## alpha-sodium disulfide in P-62m, hexagonal, (10-10) slab, film 11.1 angstroms in thickness
PBE results
electron affinity: 3.51 eV

## Sn2GeSe6 in P-31m, trigonal, neutral Sn-on-Se antisite defect (Sn_Se), 27-atom supercell, elemental reference states
rev-vdW-DF2 results
remark: doubtful
formation energy: -0.13 eV